monoclinic HfO2 [P21/c], interstitial Ru, charge +3, spin 1/2, about Ci symmetry, nucleus: Ru with 6 O at 1.98 to 2.18 Å and 2 Hf at 2.58 Å, part of the defect and with the most spin; HSE (remark: not checked against measurements); C$_{Q}$(¹⁰¹Ru) 188 MHz; asymmetry parameter of the electric-field-gradient (EFG) tensor 0.52